When the (001) surface of Na10Ni7Al12O36 (C2/m) is calculated with r2SCAN, the surface formation energy is 0.8 J m-2. When bromine(III) fluoride (Cmc21) is calculated with r2SCAN+rVV10, the mass per unit volume is 3.81 g/cc, the energy relative to competing phases is -27 meV/atom and the E_coh is 1.99 eV/atom. We ran r2SCAN on YZnGaO4 (P-1) and found that its energy relative to competing phases is 50 meV/atom and its E_coh is 5.41 eV/atom. When Ag2CuSbO4 (P-1) is calculated with r2SCAN+rVV10, the maximum on-site magnetic moment is 0.94 μ_B, the μ_0M is 0.00 T, the magnitude of the spin polarization at the Fermi level is 0.00 % and the energy of the lowest non-ferromagnetic order relative to the ferromagnetic state is -22 meV per magnetic atom. When Mg6Bi3As (P-3m1) is calculated with HSE06, the calculated band gap is 0.5 eV. When the (001) surface of BaMn4N3 (P4/mmm) is calculated with r2SCAN (remark: perhaps lowered by a distortion), the surface formation energy is 0.7 J m-2. When the (213) surface of kesterite Cu2ZnGeS4 (I-4) is calculated with r2SCAN (remark: may be polar), the surface formation energy is 0.6 J m-2. When Na2Mg6(CO3)7 (P321) is calculated with HSE06, the magnetic moment per atom is 0.0 Bohr magnetons per atom.